The Ru_Ge defect in Ge (charge state q = 0) was studied in DFT-HSE06 (remark: from a small supercell, whose images affect the defect strongly), where its separation between the ruthenium atom and each of its 4 nearest germanium atoms equals 2.38 angstrom and its longitudinal force constant Φ_L(Ru–Ge) for the 4 Ge atoms nearest to Ru equals 9.6 eV/Å².